First-principles data

formula & system & method & remark & thermodynamic energy threshold E_thr at 0 K [eV] \\
\hline
the gas-phase dissociative electron attachment e⁻ + AlH3(NCMe) → AlH2(NCMe)⁻ + H & NCMe: acetonitrile & CCSD(T)//ωB97X-D3(BJ) & not checked against measurements & 2.64 \\
dissociative ionization of gaseous RhH(PF3)3 by electron impact to give RhH(PF3)2 + PF3⁺ + 2 e⁻ & - & r2SCAN-D4//ωB97X-D3(BJ) & not checked against measurements & 12.88 \\
gas-phase dissociative electron attachment e⁻ + AlMe2(iPr) → AlMe(iPr) + CH3⁻ & - & r2SCAN-D4//ωB97X-D3(BJ) & not checked against measurements & 3.37 \\
ionizing collision of an electron with a free HfOI molecule producing HfO + I⁺ + 2e & - & B2GP-PLYP-D3(BJ)//ωB97X-D3(BJ) & not checked against measurements; includes a large, rough spin-orbit shift & 13.18 \\
F⁻ production by DEA to gas-phase SnF3Cl with SnF2Cl as the neutral fragment & - & ωB97M-V//ωB97X-D3(BJ) & not checked against measurements & 1.22 \\
gas-phase dissociative ionization e⁻ + PhSH → C6H5S⁺ (SMILES [S]c1ccccc1) + H + 2 e⁻ & parent molecule: benzenethiol & B2GP-PLYP-D3(BJ)//ωB97X-D3(BJ) & not checked against measurements; a ground state's spin is unsure & 11.67 \\
the gas-phase dissociative ionization e⁻ + Cu(NH2) → Cu + NH2⁺ + 2 e⁻ & - & PBE0-D3(BJ)//ωB97X-D3(BJ) & not checked against measurements & 13.49 \\
gas-phase dissociative ionization e⁻ + GaH(NMe3) → GaH⁺ + NMe3 + 2 e⁻ & - & PBE0-D3(BJ)//ωB97X-D3(BJ) & not checked against measurements & 8.97 \\
ionizing collision of an electron with a free BCl3(AsH3) molecule producing BCl2(AsH3) + Cl⁺ + 2e & - & B2GP-PLYP-D3(BJ)//ωB97X-D3(BJ) & not checked against measurements & 17.47 \\
gas-phase dissociative electron attachment e⁻ + InMe3(CO) → InMe2(CO)⁻ + CH3 & - & r2SCAN-D4//ωB97X-D3(BJ) & not checked against measurements & 1.17 \\
gas-phase dissociative electron attachment e⁻ + Mg(NH2)(NEtMe) → Mg(NH2) + NEtMe⁻ & - & B2GP-PLYP-D3(BJ)//ωB97X-D3(BJ) & not checked against measurements & 2.38 \\
the gas-phase dissociative ionization e⁻ + BH3(CO) → BH3⁺ + CO + 2 e⁻ & - & B2GP-PLYP-D3(BJ)//ωB97X-D3(BJ) & not checked against measurements & 12.87 \\